Formula  System  Functional  First reactant's reacting H–O bond length [angstrom]  Mayer bond order of the reacting H-O bond in the first reactant  Bond distance d(Si–O) (reactant 2, reacting bond) [angstrom]  Mayer bond order in reactant 2 of the Si–O bond involved in the reaction  Hirshfeld charge of the reacting Si atom in the second reactant [e]
gas-phase reaction H2O + cyclo[OSiH2OSiH2OSiH2] → HOSiH2OSiH2OSiH2OH  second reactant: a molecular model of a siloxane ring of three Si; surface modeled: silica  ωB97X-D3(BJ)  0.96  1.00  1.64  1.11  0.51